formula	symmetry	case	theory	⁶⁹Ga quadrupole coupling constant [MHz]	atomic spin population (Voronoi partitioning) [electrons]
wurtzite GaN	P63mc	Mn on Ga's site next to S on N's site, charge 0, spin 5/2, about Cs symmetry, nucleus: Ga with 4 N at 1.90 to 1.96 Å, 3.22 Å from the atom with the most spin, mean of 2 alike	DD-PBE0 on HSE06 geometries	-11.9	0.011